Within r2SCAN+rVV10, benzene adsorbed on amorphous HfO2 with 6.7 OH per nm² (coverage 0.84 per nm², intact) (remark: not checked against measurements; one small patch, and a learned potential made the glass) is found to have an E_slab+ads − E_slab − E_ads,free of -0.73 eV.

H2S adsorbed on α-cristobalite SiO2(101) with 4.9 Si-CH3 per nm² (coverage 0.61 per nm², intact) was studied in ωB97M-V//r2SCAN+rVV10 (remark: not checked against measurements), where its E_slab+ads − E_slab − E_ads,free equals -0.23 eV.

Within rev-vdW-DF2, HI(ads) on Br-precovered Mo(110) with an Br areal density of 6.2 × 10^14 cm⁻² (1.12 nm² surface supercell) (remark: this method missed its lab check on clean surfaces) is found to have a chemisorption or physisorption energy (negative if bound) of -0.63 eV.

Within RPA+rSE@PBEsol//r2SCAN+rVV10, HfCl₄ on Si(111) terminated by one CH₃ group per surface Si atom (coverage 0.87 × 10¹⁴ cm⁻², molecular state) (remark: not checked against measurements) is found to have an E_slab+ads − E_slab − E_ads,free of -0.36 eV.

Within RPBE//rev-vdW-DF2, NH₃ on Co(0001) (remark: the same calculation in rev-vdW-DF2 missed its lab check) is found to have a chemisorption or physisorption energy (negative if bound) of -0.41 eV.

Al(Me-amd)I2 adsorbed on Al-terminated θ-CuAl2(001) (Me-amd: N,N'-dimethylacetamidinate) was studied in rev-vdW-DF2 (remark: this method missed its lab check), where its chemisorption or physisorption energy (negative if bound) equals -2.11 eV and its ΔEf (vs. Al(s), CH₄(g), NH₃(g), HI(g), H₂(g)) equals -0.92 eV.

Within HSE06-D3//r2SCAN+rVV10, B₂H₆ on fluorinated alpha-Al₂O₃(0001) with 15.3 bridge-bonded F per nm² (coverage 0.73 × 10¹⁴ cm⁻², molecular state) (remark: not checked against measurements) is found to have an E_slab+ads − E_slab − E_ads,free of -0.26 eV.

Zn(C₂H₅)F on Ru(0001) was studied in RPBE//rev-vdW-DF2 (remark: the same calculation in rev-vdW-DF2 missed its lab check), where its chemisorption or physisorption energy (negative if bound) equals -0.49 eV and its formation energy referenced to solid Zn and gas-phase CH₄, HF and H₂ equals 1.17 eV.

BH₂OC(CH₃)(CHC(CH₃)(O)) on Ir(211) was studied in rev-vdW-DF2 (remark: this method missed its lab check; a bond is so stretched that an adsorbate may be little more than its pieces; some starts fell apart, so it may be short-lived), where its chemisorption or physisorption energy (negative if bound) equals -2.70 eV and its formation energy relative to BH₃(g), H₂O(g), CH₄(g) and H₂(g) equals 0.86 eV.

InMe3 adsorbed on 4H-SiC(0001), with one OH on each top Si atom (coverage 1.02 per nm², intact) was studied in rev-vdW-DF2//r2SCAN+rVV10 (remark: not checked against measurements; an idealized termination), where its E_slab+ads − E_slab − E_ads,free equals -0.52 eV.

SiH2Cl2 adsorbed on bare hexagonal La2O3(0001) (coverage 0.83 per nm², intact) was studied in RPBE-D3//r2SCAN+rVV10 (remark: not checked against measurements; at best metastable, as a reacted form is lower in r2SCAN+rVV10), where its E_slab+ads − E_slab − E_ads,free equals -0.87 eV.

H₂O on hydroxylated β-Ga₂O₃(010) with 5.8 nm⁻² terminal and 5.8 nm⁻² bridging OH (coverage 0.73 × 10¹⁴ cm⁻², molecular state) was studied in ωB97M-V//r2SCAN+rVV10 (remark: not checked against measurements), where its E_slab+ads − E_slab − E_ads,free equals -0.88 eV.

Within optB88-vdW//rev-vdW-DF2, SiH₃F on Ni-terminated δ-Ni₂Si(100), indexed with b < a < c (remark: the same calculation in rev-vdW-DF2 missed its lab check) is found to have a chemisorption or physisorption energy (negative if bound) of -1.65 eV and an E_f [HF(g)/SiH₄(g)/H₂(g) reference] of -2.81 eV.

Within vdW-DF2, WF₆ adsorbed on TiN(111) with a full monolayer of O at the next N lattice sites and 1/3 ML H bonded to the O (coverage 1.08 × 10¹⁴ cm⁻², molecular state) (remark: not checked against measurements; an idealized termination) is found to have an E_slab+ads − E_slab − E_ads,free of -0.94 eV.

atomic I adsorbed on Al/Sc-terminated Al3Sc(111) precovered with 13.8 Al per nm² (1.16 nm² surface supercell) was studied in RPBE//rev-vdW-DF2 (remark: the same calculation in rev-vdW-DF2 missed its lab check on clean surfaces), where its chemisorption or physisorption energy (negative if bound) equals -2.20 eV and its change in E_ads with respect to the pristine surface (positive = less strongly bound) equals 0.31 eV.

AlMe2(OiPr) adsorbed on hydroxylated bixbyite Y2O3(111), with 3.1 bridging OH per nm² (coverage 0.52 × 10¹⁴ cm⁻², molecular state) was studied in r2SCAN+rVV10 (remark: not checked against measurements; counts from the monomer, though the vapour can be largely dimers), where its E_slab+ads − E_slab − E_ads,free equals -3.59 eV.